formula  space group  theory  remark  energy of mixing from CdHg3Se4 and CdHg3S4 in the P-43m structure [meV/atom]
CdHg3SeS3  #160  PBEsol+D3(BJ)  doubtful: it includes the strain energy of another functional's geometry  3.524